Computed values

cubic boron arsenide (space group F-43m), under uniaxial strain of -0.8% in the [110] direction by GFN1-xTB (tight binding) -> total energy per atom referenced to zero strain 0.835 meV/atom, uniaxial normal stress (compression negative) -2.583 GPa
BaHfP$_{2}$ (space group R-3m) by hybrid DFT (HSE06) -> formation energy per atom -1.28 eV atom⁻¹
InTaO$_{4}$ (indium tantalate) (space group Cmmm) by HISS -> calculated bandgap energy 4.98 eV
Cu2CdGeSeSTe2 (space group Cm) by DFT (PBEsol) -> electronic DOS in a window of about ±0.2 eV centered on the Fermi energy 0.060 states/eV per atom
GeSi6C (space group P3m1), on the lattice of SnSi6C by DFT-LDA -> electronic DOS in a window of about ±0.2 eV centered on the Fermi energy 0.100 states/eV per atom
Hf2SiGe (space group Pmn21) by DFT (r2SCAN) -> atomic volume 17.5 Å3/atom
MoS$_{4}$V (space group Amm2), in the unit cell of WMoS$_{4}$ by rVV10 -> lowest zone-center optical phonon frequency (negative if imaginary) 159.1 cm⁻¹
HfZrO (space group P3m1) by DFT (PBEsol) -> atomic volume 15.4 Å3/atom
Mg2TiO4 (space group C2/m) by hybrid DFT (HSE06) -> atomic volume 11.5 Å3/atom
Ge$_{2}$Rh (space group I4/mcm) by DFT (PBEsol) -> D$_{calc}$ 8.885 g cm⁻³, average nearest-neighbor distance 2.559 Å, a 5.839 Å, cell length c 5.441 Å, mean Ge-site bond distance (CN = 15) 2.985 Å
Co$_{6}$GeSi$_{2}$Zn$_{3}$ (space group Cmmm), +1% (001) biaxial strain by SevenNet-0 (machine-learned potential) -> atomic volume 11.6 Å3/atom
Ge4SnS3Se2 (space group Imm2) by DFT (r2SCAN) (remark: doubtful: it relaxed to a cell whose proportions differ from the given one's by over 8%) -> atomic volume 23.0 Å3/atom